Within DFT-PBE, Ta$_5$OsB$_4$ (space group P4/m) is found to have an E$_{form}$ of -0.65 eV per atom.